Computed values

Compound; Symmetry; Case; Functional; Typical nearest-neighbor distance d(Ni–Ni) [Å]; Typical dNN(Ni→Mo) [Å]; Typical nearest-neighbor distance d(Mo–Mo) [Å]
Mo; Im-3m; randomly placed Ni atoms on Mo sites, 12.0 per 100 lattice sites; GGA-PBEsol; 2.97; 2.63; 2.63